{"formula": "PbS₂Se₃Sn₄", "sg": "Imm2, orthorhombic", "xc": "DFT (r2SCAN)", "mean Sn–neighbor distance (6 nearest neighbors) [Å]": 3.006}
{"formula": "O₄SnZr", "sg": "C2/m, monoclinic", "xc": "hybrid DFT (HSE06)", "mean Sn–neighbor distance (6 nearest neighbors) [Å]": 2.070, "mean Zr–neighbor distance (6 nearest neighbors) [Å]": 2.123}
{"formula": "tin dioxide", "sg": "C2/m, monoclinic", "xc": "hybrid DFT (HSE06)", "mean Sn–neighbor distance (6 nearest neighbors) [Å]": 2.074}